charge-compensated La-doped tetragonal Hf0.5Zr0.5O2 (P42/nmc) with La on 6.25% of cation sites and vacancies on 1.56% of O sites, clamped to the polar phase's (111) plane at -3% biaxial strain, in its own lowest orientation, one quasi-random Hf15Zr15La2O63 cell; DFT-LDA (remark: the same calculation in r2SCAN+rVV10 missed its lab check; the tetragonal cell is distorted, and is tetragonal only on average); total energy relative to the ferroelectric orthorhombic (Pca2_1) film: -52.4 meV per formula unit
P42/nmc-phase Hf0.5Zr0.5O2 (tetragonal), clamped to the polar phase's (111) plane at -3% biaxial strain, in its own lowest orientation, one quasi-random Hf16Zr16O64 cell; DFT-LDA (remark: the same calculation in r2SCAN+rVV10 missed its lab check; the tetragonal cell is distorted, and is tetragonal only on average); total energy relative to the ferroelectric orthorhombic (Pca2_1) film: -17.6 meV per formula unit
P21/c Hf0.5Zr0.5O2 with 3.12% of the cations replaced by Ca, charge-balanced by O vacancies at 1.56% site concentration, clamped to the polar phase's (001) plane at +3% biaxial strain, in its own lowest orientation, one quasi-random Zr16Hf15CaO63 cell; r2SCAN+rVV10 (remark: not checked against measurements); total energy relative to the ferroelectric orthorhombic (Pca2_1) film: -97.2 meV per formula unit
monoclinic (P21/c) Hf0.5Zr0.5O2 with Mg on 3.12% of the cation sites and compensating vacancies on 1.56% of the O sites, clamped to the polar phase's (111) plane at +3% biaxial strain, in its own lowest orientation, one quasi-random Zr16Hf15MgO63 cell; DFT-LDA (remark: not checked against measurements); total energy relative to the ferroelectric orthorhombic (Pca2_1) film: -48.3 meV per formula unit
charge-compensated Sr-doped tetragonal HfO2 (P42/nmc) with Sr on 3.12% of cation sites and vacancies on 1.56% of O sites, clamped to the polar phase's (001) plane at -3% biaxial strain, in its own lowest orientation, one quasi-random Hf31SrO63 cell; r2SCAN+rVV10 (remark: this method missed its lab check; the tetragonal cell is distorted, and is tetragonal only on average); total energy relative to the ferroelectric orthorhombic (Pca2_1) film: 21.5 meV per formula unit
antipolar orthorhombic (Pbca) HfO2 with Al on 6.25% of the cation sites and compensating vacancies on 1.56% of the O sites, clamped to the polar phase's (001) plane at -3% biaxial strain, in its own lowest orientation, one quasi-random Hf30Al2O63 cell; HSE06 on r2SCAN+rVV10 geometries (remark: not checked against measurements); total energy relative to the ferroelectric orthorhombic (Pca2_1) film: -70.0 meV per formula unit
Hf0.5Zr0.5O2 in the tetragonal P42/nmc phase with 6.25% cerium substitution on the cation sublattice, clamped to the polar phase's (111) plane at 0% biaxial strain, in its own lowest orientation, one quasi-random Hf15Zr15Ce2O64 cell; HSE06 on r2SCAN+rVV10 geometries (remark: the same calculation in r2SCAN+rVV10 missed its lab check); total energy relative to the ferroelectric orthorhombic (Pca2_1) film: 44.3 meV per formula unit
polar orthorhombic (Pca21) HfO2, clamped to the polar phase's (111) plane at -2% biaxial strain, in its own lowest orientation; r2SCAN+rVV10 (remark: not checked against measurements); total energy relative to the ferroelectric orthorhombic (Pca2_1) film: 0.0 meV per formula unit
monoclinic (P21/c) ZrO2 with Y on 6.25% of the cation sites and compensating vacancies on 1.56% of the O sites, clamped to the polar phase's (001) plane at +3% biaxial strain, in its own lowest orientation, one quasi-random Zr30Y2O63 cell; DFT (PBEsol) (remark: not checked against measurements); total energy relative to the ferroelectric orthorhombic (Pca2_1) film: -104.8 meV per formula unit
antipolar Pbca phase of HfO2 with Ca substituted on 3.12% of the cation sites and 1.56% of the O sites vacant for charge compensation, clamped to the polar phase's (001) plane at +1% biaxial strain, in its own lowest orientation, one quasi-random Hf31CaO63 cell; DFT-LDA (remark: not checked against measurements); total energy relative to the ferroelectric orthorhombic (Pca2_1) film: -21.5 meV per formula unit
charge-compensated Ba-doped tetragonal ZrO2 (P42/nmc) with Ba on 3.12% of cation sites and vacancies on 1.56% of O sites, clamped to the polar phase's (111) plane at -2% biaxial strain, in its own lowest orientation, one quasi-random Zr31BaO63 cell; r2SCAN+rVV10 (remark: this method missed its lab check; the tetragonal cell is distorted, and is tetragonal only on average); total energy relative to the ferroelectric orthorhombic (Pca2_1) film: -1.6 meV per formula unit
charge-compensated Al-doped tetragonal Hf0.5Zr0.5O2 (P42/nmc) with Al on 6.25% of cation sites and vacancies on 1.56% of O sites, clamped to the polar phase's (001) plane at -2% biaxial strain, in its own lowest orientation, one quasi-random Hf15Zr15Al2O63 cell; HSE06 on r2SCAN+rVV10 geometries (remark: the same calculation in r2SCAN+rVV10 missed its lab check); total energy relative to the ferroelectric orthorhombic (Pca2_1) film: 11.1 meV per formula unit
antipolar orthorhombic (Pbca) ZrO2 with Y on 6.25% of the cation sites and Nb on 6.25% of the cation sites, clamped to the polar phase's (001) plane at -2% biaxial strain, in its own lowest orientation, one quasi-random Zr28Y2Nb2O64 cell; r2SCAN meta-GGA (remark: not checked against measurements); total energy relative to the ferroelectric orthorhombic (Pca2_1) film: -35.2 meV per formula unit
polar orthorhombic (Pca21) ZrO2 with Sr on 3.12% of the cation sites and compensating vacancies on 1.56% of the O sites, clamped to the polar phase's (001) plane at +3% biaxial strain, in its own lowest orientation, one quasi-random Zr31SrO63 cell; r2SCAN+rVV10 (remark: not checked against measurements); total energy relative to the ferroelectric orthorhombic (Pca2_1) film: -24.4 meV per formula unit
antipolar Pbca phase of ZrO2 with Mg substituted on 3.12% of the cation sites and 1.56% of the O sites vacant for charge compensation, clamped to the polar phase's (001) plane at +3% biaxial strain, in its own lowest orientation, one quasi-random Zr31MgO63 cell; DFT (PBEsol) (remark: not checked against measurements); total energy relative to the ferroelectric orthorhombic (Pca2_1) film: -21.5 meV per formula unit
charge-compensated Gd-doped tetragonal ZrO2 (P42/nmc) with Gd on 6.25% of cation sites and vacancies on 1.56% of O sites, clamped to the polar phase's (001) plane at -1% biaxial strain, in its own lowest orientation, one quasi-random Zr30Gd2O63 cell; r2SCAN meta-GGA (remark: the same calculation in r2SCAN+rVV10 missed its lab check); total energy relative to the ferroelectric orthorhombic (Pca2_1) film: 3.3 meV per formula unit
antipolar Pbca phase of HfO2 with Ba substituted on 3.12% of the cation sites and 1.56% of the O sites vacant for charge compensation, clamped to the polar phase's (001) plane at +2% biaxial strain, in its own lowest orientation, one quasi-random Hf31BaO63 cell; HSE06 on r2SCAN+rVV10 geometries (remark: not checked against measurements); total energy relative to the ferroelectric orthorhombic (Pca2_1) film: -21.7 meV per formula unit
Si-alloyed polar Pca2₁ HfO2 with Si on 6.25% of cation sites, clamped to the polar phase's (111) plane at +1% biaxial strain, in its own lowest orientation, one quasi-random Hf30Si2O64 cell; r2SCAN+rVV10 (remark: not checked against measurements); total energy relative to the ferroelectric orthorhombic (Pca2_1) film: 0.0 meV per formula unit
antipolar orthorhombic (Pbca) Hf0.5Zr0.5O2 with Y on 6.25% of the cation sites and compensating vacancies on 1.56% of the O sites, clamped to the polar phase's (001) plane at -2% biaxial strain, in its own lowest orientation, one quasi-random Hf15Zr15Y2O63 cell; HSE06 on r2SCAN+rVV10 geometries (remark: not checked against measurements); total energy relative to the ferroelectric orthorhombic (Pca2_1) film: -40.2 meV per formula unit
antipolar Pbca phase of ZrO2 with Ca substituted on 3.12% of the cation sites and 1.56% of the O sites vacant for charge compensation, clamped to the polar phase's (001) plane at +1% biaxial strain, in its own lowest orientation, one quasi-random Zr31CaO63 cell; r2SCAN+rVV10 (remark: not checked against measurements); total energy relative to the ferroelectric orthorhombic (Pca2_1) film: -16.0 meV per formula unit
polar orthorhombic (Pca21) Hf0.5Zr0.5O2 with Sc on 6.25% of the cation sites and compensating vacancies on 1.56% of the O sites, clamped to the polar phase's (111) plane at -3% biaxial strain, in its own lowest orientation, one quasi-random Hf15Zr15Sc2O63 cell; DFT (PBEsol) (remark: not checked against measurements); total energy relative to the ferroelectric orthorhombic (Pca2_1) film: -1.5 meV per formula unit
antipolar Pbca phase of ZrO2, clamped to the polar phase's (111) plane at +3% biaxial strain, in its own lowest orientation; HSE06 on r2SCAN+rVV10 geometries (remark: not checked against measurements); total energy relative to the ferroelectric orthorhombic (Pca2_1) film: 17.6 meV per formula unit
P21/c ZrO2 with 6.25% of the cations replaced by Sc, charge-balanced by O vacancies at 1.56% site concentration, clamped to the polar phase's (001) plane at 0% biaxial strain, in its own lowest orientation, one quasi-random Zr30Sc2O63 cell; r2SCAN meta-GGA (remark: not checked against measurements); total energy relative to the ferroelectric orthorhombic (Pca2_1) film: -42.9 meV per formula unit
polar orthorhombic (Pca21) ZrO2 with Ge on 6.25% of the cation sites, clamped to the polar phase's (111) plane at +2% biaxial strain, in its own lowest orientation, one quasi-random Zr30Ge2O64 cell; DFT (PBEsol) (remark: not checked against measurements; the polar phase is strongly distorted; the best-oriented polar phase is strongly distorted); total energy relative to the ferroelectric orthorhombic (Pca2_1) film: 0.0 meV per formula unit